{"formula": "hydroxylated MgO(111), with 13.1 bridging OH per nm²", "case": "reaction O-H* + O-Mg(EtCp)* → (O)2Mg* + EtCpH (later ligand exchange; following O-H* + Mg(EtCp)2 → O-Mg(EtCp)* + EtCpH; the grafted Mg is bonded to one O and two OH of the surface), lateral cell size 0.91 nm²", "xc": "r2SCAN+rVV10", "μ_after − μ_before for the surface in this step (per cell, outward component, without any gaseous product) [e Å]": 0.82}
{"formula": "SiO2(101) (α-cristobalite, 4.9 single silanols/nm²)", "case": "band of the O-H stretch of weakly hydrogen-bonded OH bonded to Si (2 modes per cell) at the reacting site after the step Al-O-H* + HfCl4 → Al-O-HfCl3* + HCl (earlier: AlMe3 monomer binds at O-H and loses Me as CH4, then H2O replaces the grafted group's Me with OH, releasing CH4 (twice)), A_cell = 1.6 nm²", "xc": "r2SCAN+rVV10", "remark": "the product may have lower forms", "bond length averaged over the stretching bonds [Å]": 0.964, "Cartesian harmonic force constant k coupling the two atoms along their bond [eV/Å²]": 48.5, "H···Cl/O hydrogen-bond distance [Å]": 2.50}
{"formula": "anatase titanium dioxide", "sg": "I4_1/amd, no. 141", "case": "vanadium-for-Ti substitution, charge +2, spin 1/2, about C1 symmetry, nucleus: Ti with 6 O at 1.84 to 2.07 Å, 2.07 Å from the atom with the most spin", "xc": "PBEsol on HSE06 geometries", "remark": "hardly checked against measurements for such a metal; a lower, rearranged state exists", "A_iso(⁴⁷Ti) [MHz]": 2.47, "⁴⁷Ti anisotropic hyperfine coupling b (A∥ = a + 2b) [MHz]": -0.12}
{"formula": "substitutional Mo at the Al site of the Σ5 (210)[001] symmetric tilt grain boundary in CsCl-type RuAl", "case": "1.19 nm² per solute atom", "xc": "DFT (r2SCAN)", "remark": "not checked against measurements; the host has moments that may be an artifact", "change in Griffith work of interfacial separation per solute atom (Rice-Wang, negative if embrittling), solute at the energetically preferred site on either fracture surface [eV]": 0.19, "Δ(2γ_int), solute at its most stable site on either fracture surface [J/m2]": 0.03, "energy to transfer the solute from a substitutional site in bulk RuAl to its most stable site on either fracture surface [eV]": 0.18}